## clean (110)-oriented GaAs surface, C atom (bonded to 3 C) of intact adsorbed Pt(MeCp)Me3, surface coverage 0.74 nm⁻²
HSE06 ΔSCF on r²SCAN+rVV10 geometries results
remark: not checked against measurements; partly dissociated, with a bond stretched by over 18%
core-level C 1s binding-energy shift (relative to C bonded to 3 C and Pt in gaseous Pt(MeCp)Me3): -1.30 eV

## SiO2 on the polar faces of 4H-SiC, O atom (bonded to 1 H at 1.02 Å and 2 Si at 1.76 to 1.81 Å; bonded to the added H; 2.7 Å into the amorphous SiO2 from the interface at the Si face (0001) of 4H-SiC) at an O vacancy with added 2 H (charge +2; 1.2 Å into the amorphous SiO2 from the interface at the Si face (0001) of 4H-SiC) in a stack
HSE06 ΔSCF results
remark: atoms' shifts narrowly missed their lab check; one small model of the interface; the passivant doesn't stay bonded at the defect
O 1s core-level shift with respect to the mean binding energy in the interior of a-SiO2 without the defect: 2.64 eV

## gas-phase oxidative addition Mo(EtCp)2 + H2O → MoH(EtCp)2(OH)
PW6B95-D3(BJ)//ωB97X-D3(BJ) results
remark: the same calculation in ωB97M-V missed its lab check on transition metals' reaction enthalpies
ΔrH(298 K): -95.6 kJ mol⁻¹

## AlN (aluminum nitride), complex formed by a substitutional C impurity at the N site and a substitutional Hf impurity at the Al site, charge 0, C3v symmetry, atom: the defect's C, with 3 Al and 1 Hf as neighbours
RPBE at r²SCAN's lattice results
Einstein wavenumber ν̃_E in the stiffest direction with the remaining atoms held fixed: 756 1/cm

## Y at the Σ19 (116)[1-10] STGB in bcc Mo, 1 solute atom per 0.61 nm²
RPBE results
remark: only its sign in r2SCAN was checked against measurements
Rice-Wang change in cleavage work per impurity atom (negative when embrittling), impurity left in place on cleavage: 0.29 eV

## α-Al2O3 (space group R-3c), Ga on Al's site next to La on Al's site, charge 0, atom: O with 3 Al at 1.83 to 1.94 Å and 1 La at 2.49 Å, 2.5 Å from the defect
PBEsol ΔSCF on r²SCAN geometries results
remark: such values missed their lab check
O 1s core-level shift (CLS) referenced to the ideal bulk crystal: -0.59 eV

## the aqueous cleavage of the Si-O bond of Si(OH)3-OB(OH)2 (a cluster model of borosilicate glass) by H3PO4 with H3O⁺, 3 further explicit waters, etchant at 1 mol/L, its parts already together, associative path
ωB97M-V/SMD//B3LYP-D4 results
remark: this method missed its lab check
ΔG(separated reactants → reactant complex) at 25 °C: 31.6 kJ mol⁻¹
activation free energy from the separated reactants to the first transition state (Si–O bond formation) at 25 °C: 57.6 kJ mol⁻¹
G(first intermediate, adduct) − G(separated reactants) at 25 °C: 47.0 kJ mol⁻¹
Gibbs free energy of the second transition state (H transfer) relative to the separated reactants at 25 °C: 65.9 kJ mol⁻¹
relative free energy at 25 °C of the adduct formed as the second intermediate, with the sum of the isolated reactants set to zero: 57.8 kJ mol⁻¹
G_rel of the 3rd TS (Si-O bond-breaking step, T = 25 °C, zero at isolated reactants): 59.6 kJ mol⁻¹

## diamond-cubic Ge (space group Fd-3m), Ga on Ge's site next to a vacancy of Ge, at the measured lattice, charge -1, atom: Ga with 3 Ge at 2.42 Å, part of the defect
HSE06 ΔSCF on r²SCAN geometries results
remark: such values missed their lab check, which had only other elements; the ground state's spin is unsure; one k-point can split like atoms by about 0.3 eV; less sure, as charge may have moved towards the hole
Ga 2p core-level shift with respect to Ga_Ge in the -1 charge state: 0.64 eV

## amorphous indium zinc oxide with an atomic In:Zn ratio of 5:1, In atom (neighbours O at 2.07, 2.14, 2.17, 2.22 and 2.34 Å; H at 1.82 Å; nearest metal In at 3.17 Å; 1.82 Å from the defect) at interstitial H (charge -1; as H on metal; nearest metals In at 1.8 Å, In at 1.9 Å, Zn at 2.2 Å, Zn at 3.5 Å and In at 3.5 Å)
HSE06 ΔSCF on r²SCAN geometries results
remark: not checked against measurements; a learned potential made the glass; usually not the lowest form at this charge; without the cell's charged background, about 0.2 eV higher per unit of positive charge
In 3d chemical shift in binding energy, referenced to the average of all In sites in the defect-free film: -0.44 eV

## monolayer of Al2SSe2 adopting the α-In2Se3 structure, layer sequence Se–Al–Se–Al–S from top to bottom, optimized from a polar initial structure, lower metal tetrahedrally and upper metal octahedrally coordinated
PBEsol results
remark: not checked against measurements; another form is lower than the polar one
VBM relative to the vacuum level above: -6.281 eV
vacuum-aligned CBM (top-side vacuum reference): -5.155 eV

## Ta (space group P42/mnm), B trapped at a vacancy, the lowest of the inequivalent Ta sites
RPBE on rescaled r²SCAN geometries results
remark: not checked against measurements
common logarithm of the vacancy content per matrix atom that puts half of the B in B–vacancy complexes at 100 °C: -23.4
common logarithm of the vacancy content per matrix atom that puts half of the B in B–vacancy complexes at 400 °C: -13.6
common logarithm of the vacancy content per matrix atom that puts half of the B in B–vacancy complexes at 800 °C: -9.2

## non-crystalline In2O3, In atom (neighbours O at 2.02, 2.06, 2.06, 2.15 and 2.47 Å; nearest metal In at 3.31 Å; 3.27 Å from the defect) at interstitial H (charge +1; as a hydroxyl; nearest metals In at 2.6 Å, In at 2.7 Å, In at 3.1 Å, In at 3.3 Å and In at 3.4 Å)
HSE06 on r²SCAN geometries results
remark: such values missed their lab check, which had only other elements; a learned potential made the glass; includes a lasting rearrangement of the glass
¹¹⁵In quadrupolar coupling constant C_Q: 260 MHz
quadrupole asymmetry parameter η: 0.81

## ordered Ga0.75Al0.25P (space group P-43m, No. 215), substitutional Ag impurity at the Al site, ordered alloy, at the chemical-potential limit that minimizes the defect formation energy, μ_Ag = 0 eV and μ_Al = -1.42 eV referenced to the elements
r²SCAN with HSE06 band edges results
remark: not converged with the cell's size; not checked against measurements
defect formation energy at the valence band maximum (q = +1): 2.19 eV

## HF2⁻-mediated Si-Si bond rupture of SiF3-SiH2PH2 in aqueous solution, a cluster model of n-type (P-doped) Si, extra explicit waters: 3, etchant: 1 M, mechanism: associative, path: alternative to the lowest found
DLPNO-CCSD(T)/CBS//B3LYP-D4 plus ωB97M-V/SMD solvation results
remark: this method missed its lab check; rough, as a constrained structure stands in for a saddle
ΔG‡ at 25 °C (maximum rise in G from the reactants or any prior minimum): 61.7 kJ mol⁻¹

## t-phase HfO2 (space group P42/nmc) with 6.25 cation% Ba and 6.25 cation% Mo, zero pressure, one Hf28Ba2Mo2O64 SQS
LDA results
remark: not checked against measurements; the tetragonal cell is distorted, and is tetragonal only on average
calculated band gap Eg (counting any defect levels): 2.13 eV

## NH3-mediated water attack that cleaves the Si–O bond of Si(OSiH3)(CH3)2-OSiH3 (a molecular model of a low-κ organosilicate) in aqueous solution, 3 extra explicit H2O, [etchant] = 1 M, associative pathway
PBE0-D3(BJ)/SMD//B3LYP-D4 results
remark: this method missed its lab check
ΔG‡ at 25 °C (maximum rise in G from the reactants or any prior minimum): 86.8 kJ mol⁻¹
log10 of the per-bond transition state theory rate in s⁻¹ at 25 °C in 1 M etchant: -2.4